r²SCAN+rVV10 predicts that tetragonal BeSiAs₂ (space group #115) has a net magnetization of 0.00 μ_B/atom.
r2SCAN predicts that tetragonal ZnS (space group #136) has a net magnetization of 0.00 μ_B/atom.
r2SCAN predicts that triclinic Sc₂Hf₃GeSe₁₀ (space group #2) has a net magnetization of 0.00 μ_B/atom.
r²SCAN+U predicts that monoclinic NaBaLaWO₆ (space group #4) has a net magnetization of 0.00 μ_B/atom.
r2SCAN gives rhombohedral Sc₂Hf₂B₇H (space group #166) a net magnetization of 0.00 μ_B/atom.
HSEsol predicts that triclinic In₃SbO₇ (space group #2) has a net magnetization of 0.00 μ_B/atom.
r2SCAN gives tetragonal Ti₂ReGa₅ (space group #123) a net magnetization of 0.00 μ_B/atom.
r²SCAN+rVV10 predicts that tetragonal Sr₃ZrO₅ (space group #127) has a net magnetization of 0.00 μ_B/atom.
r2SCAN predicts that Zr3Ta8C7 (space group P-3m1) has a net magnetization of 0.00 μ_B/atom.
HSE06+D3 predicts that orthorhombic W₃Se₄S₂ (space group #63) has a net magnetization of 0.00 μ_B/atom.
r²SCAN+rVV10 predicts that monoclinic SnCl₄·3H₂O (space group #14) has a net magnetization of 0.00 μ_B/atom.
r²SCAN+U+rVV10 gives rhombohedral K₂Ni₇O₁₄ (space group #148) a net magnetization of 0.00 μ_B/atom.